At the r2SCAN+rVV10//rev-vdW-DF2 level, SiBr$_2$N(CH$_3$)$_2$* dissociation to SiBrN(CH$_3$)$_2$* + Br* over Si-terminated TiSi(210) (lattice constants b < c < a) (remark: the same calculation in rev-vdW-DF2 missed its lab check) shows an activation energy (E$_a$) relative to the adsorbed reactant state of 0.01 eV.

At the optB88-vdW//rev-vdW-DF2 level, the reaction CH3C(CH2)CH3* → CH3C(CH)CH3* + H* on Ru(10-15) (remark: the same calculation in rev-vdW-DF2 missed its lab check) shows an activation energy (E$_a$) relative to the adsorbed reactant state of 0.63 eV and a transition-state energy relative to the gas-phase reactant of -1.14 eV.

According to r2SCAN+rVV10//rev-vdW-DF2, the reaction Ru(dmbd)(CO)3* → Ru(CH3C(CH2)C(CH2)CH2)(CO)3* + H* on Ru/Si-terminated CsCl-type RuSi(110) (dmbd: 2,3-dimethylbutadiene) (remark: the same calculation in rev-vdW-DF2 missed its lab check) has an activation energy (E$_a$) relative to the adsorbed reactant state of 1.11 eV and a transition-state energy relative to the gas-phase reactant of 0.11 eV.

At the optB88-vdW//rev-vdW-DF2 level, the reaction CH3CN* → CH2CN* + H* on Si-terminated CoSi2(111) (remark: the same calculation in rev-vdW-DF2 missed its lab check) shows an activation energy (E$_a$) relative to the adsorbed reactant state of 1.47 eV and a transition-state energy relative to the gas-phase reactant of 0.29 eV.

According to rev-vdW-DF2, the reaction MoCp(CO)2(NO)* → MoCp(CO)2* + NO* on Mo(321) (remark: this method missed its lab check; it probably has a faster way to split; only an estimate, as no saddle converged) has an activation energy (E$_a$) relative to the adsorbed reactant state of 0.59 eV and a transition-state energy relative to the gas-phase reactant of -5.73 eV.

At the r2SCAN+rVV10//rev-vdW-DF2 level, SiH$_2$I(ads) → SiHI(ads) + H(ads) on Si-terminated PtSi(011) (axes b < a < c) (remark: the same calculation in rev-vdW-DF2 missed its lab check) shows an activation energy (E$_a$) relative to the adsorbed reactant state of 0.62 eV.

At the r2SCAN+rVV10//rev-vdW-DF2 level, the decomposition of surface-bound CH$_3$N(CH$_2$)CHC(CH$_2$)O to surface-bound CH$_2$N(CH$_2$)CHC(CH$_2$)O and hydrogen adatom on Cu(111) (remark: the same calculation in rev-vdW-DF2 missed its lab check) shows an activation energy (E$_a$) relative to the adsorbed reactant state of 0.99 eV.

According to RPBE//rev-vdW-DF2, Ir(111): Ir(CF$_3$C(O)CC(CF$_3$)O)(CO)$_2$* -> Ir(CO)$_2$* + CF$_3$C(O)CC(CF$_3$)O* (remark: the barrier may be far too high, as the path may not begin at the reactant's lowest pose) has an activation energy (E$_a$) relative to the adsorbed reactant state of 0.36 eV.

According to optB88-vdW//rev-vdW-DF2, *CCCCC → *CCC + *C2 on the Al-terminated (100) facet of RuAl (remark: the same calculation in rev-vdW-DF2 missed its lab check) has an activation energy (E$_a$) relative to the adsorbed reactant state of 1.60 eV.

At the r2SCAN+rVV10//rev-vdW-DF2 level, the loss of one H atom from adsorbed C$_2$H$_6$ to the Al/Ni-terminated NiAl(110) surface, leaving C$_2$H$_5$* and H* (remark: the same calculation in rev-vdW-DF2 missed its lab check) shows an activation energy (E$_a$) relative to the adsorbed reactant state of 1.24 eV and a transition-state energy relative to the gas-phase reactant of 1.03 eV.

At the r2SCAN+rVV10//rev-vdW-DF2 level, Me-amd* + SiI* formation from SiIN(C(CH$_3$)(NCH$_3$))(CH$_3$)* on (100)-oriented, Co/Si-terminated CoSi (Me-amd: N,N'-dimethylacetamidinate) (remark: the same calculation in rev-vdW-DF2 missed its lab check; an adsorbate has partly split; close to its periodic image, so may depend on the cell's size; the slab's lower magnetic state isn't used) shows an activation energy (E$_a$) relative to the adsorbed reactant state of 0.10 eV.

At the r2SCAN+rVV10//rev-vdW-DF2 level, the reaction Ni(CO)4* → Ni(CO)3* + CO* on Si-terminated NiSi2(111) (remark: the same calculation in rev-vdW-DF2 missed its lab check) shows an activation energy (E$_a$) relative to the adsorbed reactant state of 0.42 eV and a transition-state energy relative to the gas-phase reactant of -0.01 eV.

According to optB88-vdW//rev-vdW-DF2, the reaction CoCp2* → Co(cyclo[CCHCHCHCH])(Cp)* + H* on Co(0001) (remark: the same calculation in rev-vdW-DF2 missed its lab check; it probably has a faster way to split) has an activation energy (E$_a$) relative to the adsorbed reactant state of 0.40 eV and a transition-state energy relative to the gas-phase reactant of -1.04 eV.

According to optB88-vdW//rev-vdW-DF2, the reaction RhO(Me-amd)* → RhO* + Me-amd* on Rh(111) (Me-amd: N,N'-dimethylacetamidinate) (remark: the same calculation in rev-vdW-DF2 missed its lab check) has an activation energy (E$_a$) relative to the adsorbed reactant state of 0.60 eV.

At the r2SCAN+rVV10//rev-vdW-DF2 level, the reaction SiI3CH3* → CH3* + SiI3* on Si-terminated tetragonal MoSi2(112) (remark: the same calculation in rev-vdW-DF2 missed its lab check; the surface itself rearranges; only an estimate, as no saddle converged; further bonds break past the saddle) shows an activation energy (E$_a$) relative to the adsorbed reactant state of 0.40 eV and a transition-state energy relative to the gas-phase reactant of -0.39 eV.

At the rev-vdW-DF2 level, the reaction AlHF2* → AlHF* + F* on Al/Ir-terminated IrAl(110) (remark: this method missed its lab check; a bond is so stretched that an adsorbate may be little more than its pieces; the saddle has no imaginary mode on a rigid slab) shows an activation energy (E$_a$) relative to the adsorbed reactant state of 1.13 eV.

According to optB88-vdW//rev-vdW-DF2, the loss of one H atom from adsorbed CH$_3$NH$_2$ to the Al/Rh-terminated RhAl(110) surface, leaving CH$_3$NH* and H* (remark: the same calculation in rev-vdW-DF2 missed its lab check) has an activation energy (E$_a$) relative to the adsorbed reactant state of 1.10 eV and a transition-state energy relative to the gas-phase reactant of -0.01 eV.

According to r2SCAN+rVV10//rev-vdW-DF2, the reaction NbH3(cyclo[CCHCHCHCH])(Cp)* → NbH3(Cp)* + cyclo[CCHCHCHCH]* on Si-terminated NbSi2(10-12) (remark: the same calculation in rev-vdW-DF2 missed its lab check) has an activation energy (E$_a$) relative to the adsorbed reactant state of 1.38 eV.

At the r2SCAN+rVV10//rev-vdW-DF2 level, the reaction Ni(dmap)* → Ni(CH3N(CH2)CH2CH(CH3)O)* + H* on Ni-terminated δ-Ni2Si(100) (axes b < a < c) (dmap: 1-dimethylamino-2-propoxide) (remark: the same calculation in rev-vdW-DF2 missed its lab check; the barrier may be too low, as DFT didn't follow the whole path) shows an activation energy (E$_a$) relative to the adsorbed reactant state of 1.07 eV.

At the r2SCAN+rVV10//rev-vdW-DF2 level, the reaction AlH2(CH3CH(CH3)O)* → AlH2* + CH3CH(CH3)O* on Al-terminated γ-TiAl(110) (remark: the same calculation in rev-vdW-DF2 missed its lab check; the slab's lower magnetic state isn't used) shows an activation energy (E$_a$) relative to the adsorbed reactant state of 0.61 eV and a transition-state energy relative to the gas-phase reactant of -2.06 eV.

According to RPBE//rev-vdW-DF2, the loss of one H atom from adsorbed Ti(NH$_2$)I$_2$ to the N/Ti-terminated TiN(100) surface, leaving Ti(NH)I$_2$* and H* has an activation energy (E$_a$) relative to the adsorbed reactant state of 1.01 eV.

At the r2SCAN+rVV10//rev-vdW-DF2 level, the reaction Ta(N(CH3)2)3(NH2)* → Ta(N(CH3)2)2(NH2)* + N(CH3)2* on N-terminated ε-TaN(10-11) (remark: the same calculation in rev-vdW-DF2 missed its lab check) shows an activation energy (E$_a$) relative to the adsorbed reactant state of 0.70 eV.